Computed values

PET-OMat-S (machine-learned potential) run on Si3Ge2Sn (space group P3m1) finished: formation energy per atom = 0.09 eV per atom